DFT results

SCAN run on TlInS2 (space group R3m) finished: hole effective mass m_h* harmonically averaged over directions = 0.342 m0
optB88-vdW run on Pb3Zn2Te5 (space group R3m) finished: hole effective mass m_h* harmonically averaged over directions = 0.504 m0
TM run on Cd3Te4Zn (space group P3m1, #156) finished: hole effective mass m_h* harmonically averaged over directions = 0.239 m0
BLYP run on Ge3SeTe2 (space group Immm) (remark: doubtful: the gap is so narrow that the bands may be inverted) finished: hole effective mass m_h* harmonically averaged over directions = 0.033 m0
GGA-PBEsol run on AgGa3P2Se2 (space group P-4m2, #115) finished: hole effective mass m_h* harmonically averaged over directions = 0.186 m0, Hill-averaged shear modulus G_H = 30.27 GPa, Hill Young's modulus E_H = 79.54 GPa, C11 = 123.3 GPa, C12 = 31.07 GPa
rev-vdW-DF2 run on Al2SSe2 (space group C2/m, #12) finished: hole effective mass m_h* harmonically averaged over directions = 0.995 m0, Hill-averaged shear modulus G_H = 17.70 GPa, Hill Young's modulus E_H = 44.62 GPa, total-energy difference E − E_Imm2 = 31.45 meV atom⁻¹, isotropic Poisson ratio (VRH) = 0.260
N12 run on K4PdPtS4 (space group Cm) (remark: doubtful) finished: hole effective mass m_h* harmonically averaged over directions = 1.459 m0
PBEsol+D3(BJ) run on CsKTe (space group P4_2/mmc, #131) finished: hole effective mass m_h* harmonically averaged over directions = 1.520 m0
r2SCAN+SOC run on AgPdPtS3 (space group C2/m, #12) finished: hole effective mass m_h* harmonically averaged over directions = 0.661 m0, E_mix (ref. Pd2AgS3 and Pt2AgS3, both P-3m1) = -9.600 meV atom⁻¹
r²SCAN run on CdMg3O4 (space group Imm2, #44) finished: hole effective mass m_h* harmonically averaged over directions = 2.022 m0
WC run on CuKS (space group Cmcm, #63) finished: hole effective mass m_h* harmonically averaged over directions = 0.288 m0
LDA run on Hf2S4Se2Sn (space group Cm, #8) finished: hole effective mass m_h* harmonically averaged over directions = 0.936 m0
r²SCAN run on As2LuO8Sc (space group I-4m2, #119) (remark: doubtful) finished: hole effective mass m_h* harmonically averaged over directions = 3.290 m0
mBJ run on perovskite KMgF3 (space group Pm-3m) (remark: doubtful) finished: hole effective mass m_h* harmonically averaged over directions = 3.711 m0
r²SCAN run on CGa4O4 (space group I-4, #82) (remark: doubtful) finished: hole effective mass m_h* harmonically averaged over directions = 1.133 m0
r²SCAN run on MgO3Ti (space group Cmc2_1, #36) finished: hole effective mass m_h* harmonically averaged over directions = 1.627 m0
HISS run on CdHgSTe (space group R3m, #160) (remark: doubtful: the gap is so narrow that the bands may be inverted) finished: hole effective mass m_h* harmonically averaged over directions = 0.128 m0
r²SCAN run on MgGe2S2Se (space group Immm) finished: hole effective mass m_h* harmonically averaged over directions = 0.143 m0
GGA-PBEsol run on Zn5Se4Te (space group R3m) finished: hole effective mass m_h* harmonically averaged over directions = 0.242 m0, Hill-averaged shear modulus G_H = 27.61 GPa, Hill Young's modulus E_H = 71.99 GPa, C11 = 104.4 GPa, C12 = 42.12 GPa
TASK run on Al2AsSb (space group P3m1, #156) finished: hole effective mass m_h* harmonically averaged over directions = 0.295 m0
LDA run on YClI2 (space group C2/m) finished: hole effective mass m_h* harmonically averaged over directions = 0.812 m0, maximum zone-centre phonon frequency ω_max of the modelled cell = 263.9 cm-1
vdW-DF2 run on Li3P2SbSr3 (space group P-62m, #189) finished: hole effective mass m_h* harmonically averaged over directions = 0.309 m0, Hill-averaged shear modulus G_H = 25.02 GPa, Hill Young's modulus E_H = 61.19 GPa, C11 = 59.75 GPa, C12 = 24.00 GPa
HSE06 run on La2O6ScY (space group P-6m2, #187) finished: hole effective mass m_h* harmonically averaged over directions = 1.565 m0, maximum zone-centre phonon frequency ω_max of the modelled cell = 654.6 cm-1, E_mix (ref. LaYO3 and LaScO3, both P-6m2) = 15.33 meV atom⁻¹
MS0 run on HLuO (space group R-3m, #166) finished: hole effective mass m_h* harmonically averaged over directions = 0.790 m0